| Crystal | Space group | observed | Theory | Result |
|---|---|---|---|---|
| Nb2SiS4F3 | R3m, rhombohedral | - | vdW-DF3-opt2 | density ρ 3.36 g/cm^3; formation energy ΔEcp relative to the most competing phases 56 meV/atom; DOS at the Fermi level 0.29 per eV per atom |
| GaIn2Cu3Se6 | C2, monoclinic | - | r2SCAN+rVV10 | density ρ 5.73 g/cm^3; formation energy ΔEcp relative to the most competing phases 4 meV/atom; E_coh 3.62 eV per atom |
| RuLaBaGeO | P4/nmm, tetragonal | - | r2SCAN | density ρ 6.94 g/cm^3; formation energy ΔEcp relative to the most competing phases 117 meV/atom; E_coh 5.30 eV per atom; DOS at the Fermi level 0.63 per eV per atom |
| ordered InAs0.6P0.4 | Cmc2_1, orthorhombic | - | r2SCAN | density ρ 5.23 g/cm^3; formation energy ΔEcp relative to the most competing phases 9 meV/atom; E_coh 3.11 eV per atom |
| SmTc2Ge2 | I4/mmm | - | r2SCAN | density ρ 8.83 g/cm^3; formation energy ΔEcp relative to the most competing phases 67 meV/atom; DOS at the Fermi level 0.59 per eV per atom |
| ilmenite cadmium metatitanate | - | density 5.8 g/cm³ (ilmenite) | r2SCAN+U+rVV10 | density ρ 5.89 g/cm^3; formation energy ΔEcp relative to the most competing phases -30 meV/atom |
| FeBa2O3I | P4/nmm, tetragonal | - | r2SCAN+rVV10 | density ρ 5.88 g/cm^3; formation energy ΔEcp relative to the most competing phases 31 meV/atom; E_coh 5.18 eV per atom |
| InNbMoO7 | P21/m | - | r2SCAN+rVV10 | density ρ 5.52 g/cm^3; formation energy ΔEcp relative to the most competing phases 109 meV/atom; E_coh 5.80 eV per atom |
| CrLiGeO4 | P4_122, tetragonal | CrLiGeO4 (spinel, Fd-3m): density 4.72 g/cm³ (X-ray density) | r2SCAN+U | density ρ 4.84 g/cm^3; formation energy ΔEcp relative to the most competing phases 15 meV/atom |
| SrCd2As2 | P63/mmc | - | r2SCAN+rVV10 | density ρ 5.97 g/cm^3; formation energy ΔEcp relative to the most competing phases 43 meV/atom; E_coh 2.88 eV per atom |
| β-V2O5P | I4_1/amd, tetragonal | - | r2SCAN | density ρ 3.94 g/cm^3; formation energy ΔEcp relative to the most competing phases -2 meV/atom; E_coh 5.91 eV per atom; DOS at the Fermi level 0.13 per eV per atom |
| NaC6 | P6/mmm | - | r2SCAN | density ρ 2.17 g/cm^3; formation energy ΔEcp relative to the most competing phases 15 meV/atom; E_coh 6.67 eV per atom; DOS at the Fermi level 0.23 per eV per atom |